Computed values

Within PET-OMAD-S (machine-learned potential), tetragonal PbSnSeTe (P4/mmm) is found to have a volume per atom of 30.0 A^3/atom.
monoclinic HfSeTe (P21/m) was studied in optB86b-vdW (remark: doubtful: it includes the strain energy of another functional's geometry), where its ΔE relative to the P3m1 configuration equals 4.595 meV atom⁻¹.
tetragonal CdCsIBr2 (P4/mmm) was studied in DFT-PBE (remark: doubtful: the gap is so narrow that the bands may be inverted), where its electron effective mass m* equals 0.11 mₑ.
Within WC, rhombohedral LuTeF (R-3m) is found to have a compression modulus of 66 GPa.
tetragonal V2Se5 (I4/mmm) (at p = 6 GPa) was studied in DFT-PBEsol (remark: doubtful: the k-mesh, or the interpolation on it, may be too coarse), where its average DOS within approximately ±0.2 eV of the Fermi level equals 0.682 states/eV per atom.
Within PBE+U, Cu2FeF5 (C2/c) is found to have a calculated E_CBM − E_VBM over the mesh k-points only (may exceed the true E_g, taken as 0 if below 0.1 eV) of 0.00 eV.
AsNbO4 (P-4m2) was studied in DFT-PBEsol, where its density ρ equals 5.933 g/cm3, its average nearest-neighbour interatomic distance equals 2.015 angstrom, its cell parameter a equals 3.501 angstrom, its cell parameter along the c axis equals 5.293 angstrom and its ⟨d⟩ from the As site to its 8 NNs equals 2.274 angstrom.
Within PET-OMat-S (machine-learned potential), orthorhombic GaCe2Sb4As (Cmmm) is found to have an enthalpy of formation of -0.56 eV/atom.
Within LAK, Pt2Ni2GeSi3 (Pm) (remark: doubtful: it includes the strain energy of another functional's geometry) is found to have an enthalpy of formation of -0.43 eV/atom.
Within DFT-r2SCAN, trigonal AlSc4BN6 (P3m1) is found to have an electron effective mass m* of 0.35 mₑ.
HfZrO4 (P-4m2) (+0.8% biaxial strain in the (110) plane) was studied in DFT-PBEsol, where its frequency of the lowest Γ-point optical mode (negative values denote imaginary frequencies) equals 80.14 1/cm and its ε_∞ (isotropic average) equals 5.348.
Within PBE+U, triclinic Fe3PdF8 (P1) is found to have a net magnetic moment μ of 0.00 μ_B/atom.
Sn2WO5 (C2/m) was studied in DFT-PBEsol, where its electron effective mass m* equals 0.82 mₑ.
Within vdW-DF-cx, rhombohedral TiPbSb2 (R3m) (remark: doubtful) is found to have a single-crystal elastic constant C11 of 42.81 GPa, a single-crystal elastic constant C12 of 40.84 GPa, a single-crystal elastic constant C13 of 35.16 GPa, a single-crystal elastic constant C33 of 39.30 GPa and a single-crystal elastic constant C44 of -7.11 GPa.
Within DFT-r2SCAN, trigonal Pb5SiC2 (P3m1) is found to have a volume per atom of 23.4 A^3/atom.
Within DFT-PBE, AuAgZn2 (Fm-3m) is found to have an enthalpy of formation of -0.15 eV/atom.
Within DFT (LDA), rhombohedral Ga3Al2N3P2 (R3m) is found to have an enthalpy of formation of -0.55 eV/atom.
orthorhombic AlB5Sb6 (Amm2) was studied in PBE+D3(BJ), where its enthalpy of formation equals 0.90 eV/atom.
Within HSE06@PBE, monoclinic ordered Sn0.5Ge0.5Te (Cm) (biaxial ε_∥ = -1.5%, (100) plane) (remark: doubtful: the step to a band edge, which was taken from another method's bands, may not hold here) is found to have a calculated bandgap energy of 0.35 eV.
Within DFT-PBE, Mg2Cd3ZnTe6 (C222) (+0.5% uniaxial strain along [100]) is found to have a directionally averaged hole effective mass (harmonic mean) of 0.254 mₑ, an elastic strain energy of 0.055 meV atom⁻¹ and a tension-positive uniaxial stress of 0.125 GPa.
trigonal VGe2Sb (P3m1) was studied in r2SCAN+D3(BJ), where its cell parameter a equals 3.913 angstrom, its cell parameter along the c axis equals 20.41 angstrom, its density ρ equals 5.854 g/cm3 and its average nearest-neighbour interatomic distance equals 2.560 angstrom.
rhombohedral AlInMgO4 (R3m) (at p = 1.5 GPa) was studied in PBEsol+D3(BJ), where its calculated bandgap energy equals 2.44 eV.
KRuHf2O6 (C2/m) was studied in DFT-PBE, where its net magnetic moment μ equals 0.10 μ_B/atom.
Within DFT-PBE, MgO (Fm-3m) (+1.5% biaxial strain in the (111) plane) is found to have an elastic strain energy of 5.045 meV atom⁻¹ and a mean in-plane normal stress in the tension-positive convention of 5.326 GPa.
Within PBE+D3, hexagonal BiBaLi (P-62m) (ε_[0001] = -1%, uniaxial) is found to have a volume per atom of 33.9 A^3/atom.
Within DFT (LDA), Cd4Mg2SeS5 (P3m1) is found to have an electron effective mass m* of 0.15 mₑ.
Within PET-OMat-S (machine-learned potential), cubic Zn2Ta (Fd-3m) is found to have a compression modulus of 155 GPa.
cubic ordered Sn0.75Si0.25C (P-43m) was studied in PBE+D3, where its electron effective mass m* equals 0.51 mₑ.
Within PET-OMat-S (machine-learned potential), ZnB2CSi (Pmn21) (at 4.5 GPa) (remark: doubtful: it relaxed to a cell whose proportions differ from the given one's by over 8%) is found to have a volume per atom of 11.9 A^3/atom.
Within PET-OMAD-S (machine-learned potential), tetragonal LaLi3 (P4/mmm) (remark: doubtful: the cell is unstable against strain in DFT) is found to have a polycrystalline shear modulus in the Voigt-Reuss-Hill approximation of 74.24 GPa, a Hill Young's modulus E_H of 150.1 GPa, a single-crystal elastic constant C11 of 87.45 GPa, a single-crystal elastic constant C12 of 21.06 GPa, a single-crystal elastic constant C13 of 21.39 GPa and a single-crystal elastic constant C33 of 179.9 GPa.
Within DFT-PBEsol, hexagonal titanium monoaluminide (P-6m2) (at p = 8 GPa) is found to have a frequency of the lowest Γ-point optical mode (negative values denote imaginary frequencies) of 193.6 1/cm.
orthorhombic CdSn2MgS4 (Cmmm) (at p = 4 GPa) was studied in DFT-PBE, where its average DOS within approximately ±0.2 eV of the Fermi level equals 0.152 states/eV per atom.